Computed values

crystal; functional; remark; transition-state energy relative to the separately adsorbed reactants [eV]
the reaction Ru(C2H5)Cp(CO)2* + H* → RuCp(CO)2* + C2H6* on Ru(0001); optB88-vdW//rev-vdW-DF2; the same calculation in rev-vdW-DF2 missed its lab check; 1.12